Computed values

- process Ti(NH3)Cl2(a) → Ti(HCl)(NH2)Cl(a) at the N/Ti-terminated TiN(100) surface: harmonic transition-state theory on RPBE//rev-vdW-DF2 log10 kf(200 °C) in s⁻¹ -2.4, log10 kf(300 °C) in s⁻¹ 0.3, log10 kf(400 °C) in s⁻¹ 2.3, log₁₀ of the backward rate constant kb (s⁻¹) at 300 °C 12.0
- reaction Al(EtCp)(CH3)* → Al(CH3)* + (EtCp)* on Al/Ni-terminated NiAl(110): harmonic transition-state theory on RPBE//rev-vdW-DF2 log10 kf(200 °C) in s⁻¹ 6.8, log10 kf(300 °C) in s⁻¹ 7.7, log10 kf(400 °C) in s⁻¹ 8.4, log10 of the reverse rate coefficient in s⁻¹ per surface site at 300 °C, for unit coverages of the reacting species 9.0
- reaction NiCp(NO)* → Ni(NO)* + (Cp)* on Si-terminated NiSi2(111): harmonic transition-state theory on optB88-vdW//rev-vdW-DF2 (remark: the same calculation in rev-vdW-DF2 missed its lab check on barriers) log10 kf(200 °C) in s⁻¹ 10.4, log10 kf(300 °C) in s⁻¹ 10.9, log10 kf(400 °C) in s⁻¹ 11.3, log10 of the reverse rate coefficient in s⁻¹ per surface site at 300 °C, for unit coverages of the reacting species 10.4, log₁₀ of the surface reaction probability per collision from the gas phase at 300 °C 0.0
- the reaction Mo((CH3)3CN)* → Mo* + (CH3)3CN* on Mo(111): harmonic transition-state theory on rev-vdW-DF2 (remark: this method missed its lab check on barriers) log10 kf(200 °C) in s⁻¹ 4.0, log10 kf(300 °C) in s⁻¹ 5.5, log10 kf(400 °C) in s⁻¹ 6.6, log10 of the reverse rate coefficient in s⁻¹ per surface site at 300 °C, for unit coverages of the reacting species 7.5
- bond-breaking step that turns adsorbed CH3C into adsorbed CH2C plus hydrogen adatom on Al/Ir-terminated IrAl(110): harmonic transition-state theory on r2SCAN+rVV10//rev-vdW-DF2 (remark: the same calculation in rev-vdW-DF2 missed its lab check on barriers) log10 kf(200 °C) in s⁻¹ 4.3, log10 kf(300 °C) in s⁻¹ 5.6, log10 kf(400 °C) in s⁻¹ 6.5, log10 of the reverse rate coefficient in s⁻¹ per surface site at 300 °C, for unit coverages of the reacting species 5.1
- reaction Ru(C6H6)(chd)* → Ru(C6H6)* + chd* on Ru(0001) precovered with 7.5 NH per nm², 1.59 nm² cell, chd: 1,3-cyclohexadiene: harmonic transition-state theory on rev-vdW-DF2 (remark: this method missed its lab check on clean surfaces' barriers; DFT didn't follow the whole path; may be too fast, as any rise to the separated fragments isn't counted) log10 kf(200 °C) in s⁻¹ -9.7, log10 kf(300 °C) in s⁻¹ -5.7, log10 kf(400 °C) in s⁻¹ -2.8, log10 of the unblocked reaction probability per gas-surface encounter at 300 °C (no blocking by the layer) -16.4
- dissociation of adsorbed SiHF into adsorbed SiF and an adsorbed H atom on Si-terminated MnP-type RhSi(011) (axes b < a < c): harmonic transition-state theory on r2SCAN+rVV10//rev-vdW-DF2 (remark: the same calculation in rev-vdW-DF2 missed its lab check on barriers) log10 kf(200 °C) in s⁻¹ 8.0, log10 kf(300 °C) in s⁻¹ 8.8, log10 kf(400 °C) in s⁻¹ 9.3, log10 of the reverse rate coefficient in s⁻¹ per surface site at 300 °C, for unit coverages of the reacting species 9.5
- surface reaction Al(CH3CH(CH2)CH3)2Cl(ads) → Al(CH3CH(CH2)CH3)2(ads) + Cl(ads) on aluminum-terminated γ-TiAl(110): harmonic transition-state theory on optB88-vdW//rev-vdW-DF2 (remark: the same calculation in rev-vdW-DF2 missed its lab check on barriers) log10 kf(200 °C) in s⁻¹ 10.7, log10 kf(300 °C) in s⁻¹ 11.1, log10 kf(400 °C) in s⁻¹ 11.3, log10 of the reverse rate coefficient in s⁻¹ per surface site at 300 °C, for unit coverages of the reacting species 11.9, log₁₀ of the surface reaction probability per collision from the gas phase at 300 °C 0.0
- splitting of CH3N(CH)CH* into co-products CH3NCH* and CH* on the (111) face of iridium: harmonic transition-state theory on r2SCAN+rVV10//rev-vdW-DF2 (remark: the same calculation in rev-vdW-DF2 missed its lab check on barriers) log10 kf(200 °C) in s⁻¹ 4.1, log10 kf(300 °C) in s⁻¹ 5.6, log10 kf(400 °C) in s⁻¹ 6.7, log10 of the reverse rate coefficient in s⁻¹ per surface site at 300 °C, for unit coverages of the reacting species -1.3
- fragmentation of Ta(CH3CH(CH2)CH3)(CH3)3Cl into Ta(CH3)3Cl and CH3CH(CH2)CH3 (all adsorbed) on the aluminum-terminated (110) facet of Al3Ta: harmonic transition-state theory on optB88-vdW//rev-vdW-DF2 (remark: the same calculation in rev-vdW-DF2 missed its lab check on barriers) log10 kf(200 °C) in s⁻¹ 7.8, log10 kf(300 °C) in s⁻¹ 8.6, log10 kf(400 °C) in s⁻¹ 9.2, log10 of the reverse rate coefficient in s⁻¹ per surface site at 300 °C, for unit coverages of the reacting species -3.5
- surface reaction Al(acac)Cl(ads) → Al(acac)(ads) + Cl(ads) on RhAl(110) (Al/Rh-terminated), acac: acetylacetonate: harmonic transition-state theory on r2SCAN+rVV10//rev-vdW-DF2 (remark: the same calculation in rev-vdW-DF2 missed its lab check on barriers) log10 kf(200 °C) in s⁻¹ 9.1, log10 kf(300 °C) in s⁻¹ 10.2, log10 kf(400 °C) in s⁻¹ 11.0, log10 of the reverse rate coefficient in s⁻¹ per surface site at 300 °C, for unit coverages of the reacting species 10.0
- the reaction RhCp(CO)2* + H* → Rh(CO)2* + CpH* on Rh(211): harmonic transition-state theory on rev-vdW-DF2 (remark: this method missed its lab check on barriers; a bond is so stretched that an adsorbate may be little more than its pieces; the saddle is only one stage's, and another may be higher; DFT didn't follow the whole path) log10 of the forward rate constant in site⁻¹ s⁻¹ at 200 °C and unit coverages 3.6, log10 of the forward rate constant in site⁻¹ s⁻¹ at 300 °C and unit coverages 5.2, log10 of the forward rate constant in site⁻¹ s⁻¹ at 400 °C and unit coverages 6.3